First-principles data

BaU4O12 (space group Im-3m)
functional: r2SCAN
density: 7.03 g/cm³
energy above competing phases: 50 meV/atom
cohesive energy: 6.80 eV/atom

GeO2 (germanium(IV) oxide) (space group P-31m)
functional: HSE06
calculated band gap: 5.55 eV
experimental value: GeO2 (rutile, P42/mnm): band gap 4.68 eV

LiGe2As3 (space group Cc)
functional: r2SCAN
density: 4.56 g/cm³
cohesive energy: 3.20 eV/atom

Ca3SbP (space group Pm-3m)
functional: r2SCAN+rVV10 with independent particles and HSE06's gap, at long wavelengths
long-wave birefringence by independent particles: 0.000
long-wave refractive index by independent particles: 3.11